DFT results

1. Ti diffusion along the Σ11 (113)[1-10] symmetric tilt grain boundary in bcc Mo: GGA-PBEsol (remark: the same calculation in r2SCAN missed its lab check) migration activation energy E_m of interstitial(cy) Ti parallel to [1-10] 1.29 eV, migration activation energy E_m of interstitial(cy) Ti parallel to [33-2] 1.53 eV